Calculated properties

ScBiSe (P4/nmm), neutral H interstitial, 24-atom cell; r2SCAN meta-GGA; density of states within about 0.4 eV of the Fermi level: 0.499 states/eV per atom